Crystal	Symmetry	System	Method	Remark	net spin magnetization integrated over the cell [μB]
Mn₅Si₃	P6₃/mcm, #193	Cu-for-Mn substitution (Cu(Mn)) (15-fold site), 1/20 substitution	HSE06	doubtful: the cells may be in different spin or electronic states, so their differences needn't come from the stated change	62.49